Computed values

When a Ga atom (bonded to 6 O; 2.61 Å from the defect) at interstitial H (charge -1; as a hydroxyl; nearest metals Ga at 2.4 Å, Ga at 2.6 Å, Ga at 2.8 Å, Ga at 2.8 Å and Ga at 2.9 Å) in amorphous Ga$_{2}$O$_{3}$ is calculated with LAK on r2SCAN geometries (remark: such values missed their lab check; a learned potential made the glass; metals trap two of the electrons), the quadrupole coupling C_Q of ⁷¹Ga is 12.8 MHz.

When a C atom (bonded to 3 Si at 1.88 to 1.90 Å and 1 P at 1.89 Å; bonded to the added P; 1.3 Å into the 4H-SiC from the interface at the Si face (0001) of 4H-SiC) at a C dangling bond (backed by three C, a C on a Si site of the top layer) with P in place of the C (charge 0; 0.6 Å into the 4H-SiC from the interface at the Si face (0001) of 4H-SiC) in a stack of SiO2 on the polar faces of 4H-SiC (model 4) is calculated with r2SCAN ΔSCF on HSE06 geometries (remark: atoms' shifts narrowly missed their lab check; one small model of the interface), the core-level C 1s binding-energy shift (relative to the mean line inside the 4H-SiC without the defect) is 0.34 eV.

We ran DD-PBE0 on HSE06 geometries on the Hf–N complex (Hf$_{Al}$–N$_{O}$) in alpha-Al$_{2}$O$_{3}$ (charge +1, spin 1/2, about C1 symmetry, nucleus: O with 4 Al at 1.86 to 1.98 Å, 2.66 Å from the atom with the most spin) and found that its isotropic ¹⁷O hyperfine coupling a is -3.75 MHz, its axial ¹⁷O hyperfine coupling b (A∥ = a + 2b) is -3.30 MHz, its quadrupole coupling eQVzz/h of ¹⁷O is 2.54 MHz and its net spin on the atom (in its Voronoi cell) is 0.016 electrons.

We ran r2SCAN+rVV10//rev-vdW-DF2 on the reaction SiH3CH3* → SiH2CH3* + H* on Si-terminated tetragonal WSi2(112) precovered with 8.0 Cl per nm² (1.24 nm² cell) (remark: not checked against measurements; the surface itself rearranges; the layer rearranges into a lower form than its reference; the layer rearranges into a higher form than its reference, and a lower one may exist; the layer has a lower arrangement that the search missed; may include a further rebuilding of the surface) and found that its reaction energy (each species adsorbed separately) is 0.04 eV.